Crystal & Space group & System & Method & Remark & Local moment on the C atom (charge +3, in its PAW sphere) [μB] & Local moment on the C atom (charge 0, in its PAW sphere) [μB] & Local moment on the C atom (charge -1, in its PAW sphere) [μB] \\
\hline
ordered Mg0.5Zn0.5O & Pmc21 & C_O, ordered alloy, lattice site 2a, coordination shell Mg ×2, Zn ×2 at avg. 1.98 Å & r2SCAN & the spin is unsure & 0.07 & 0.76 & 0.38 \\